DFT results

compound  space group  system  method  result
La1 Mg1 Ni2 P2  P$\bar{3}$m1  (11$\bar{2}$0) surface plane, thickness t = 4.0 Å  r²SCAN+rVV10  computed band gap 0.0 eV
Sb1 Se3 Si1  R$\bar{3}$  free-standing 2D crystal, 2 layers thick  r²SCAN+D3(BJ)-ATM+SOC  cleavage energy 0.2 J/m2
Ca4InSb  P4/mmm  -  PBEsol  elastic constant C33 60.77 GPa; elastic constant C44 16.29 GPa; Poisson's ratio (Hill average) 0.256; longitudinal speed of sound in a polycrystal 4.165 km/s; transverse speed of sound in a polycrystal 2.385 km/s; elastic Debye temperature 241.9 K
In1 Na1 O6 Si2  C2/c  (0 0 1) surface plane, thickness t = 10.3 Å  HSE06  computed band gap 2.9 eV
S2 Sn1 Sr1  P2$_{1}$/m  (0 0 1) surface plane, thickness t = 11.8 Å  HISS  ionization energy 2.9 eV
ordered Mg$_{3}$Si$_{0.5}$Ge$_{1.5}$  Amm2  -  PET-OMAD-S (machine-learned potential)  transverse speed of sound in a polycrystal 2.664 km/s; elastic Debye temperature 329.1 K
Ni3 Pt1  C2/m  (0 1 0) surface plane, thickness t = 3.9 Å  MEAM (force field)  surface energy 1.9 J/m2
Br4 Cl2 Rb2 Te1  I4/m  sulfur replacing tellurium, 1 out of 4  PET-OMat-S (machine-learned potential)  substitution energy 2.4 eV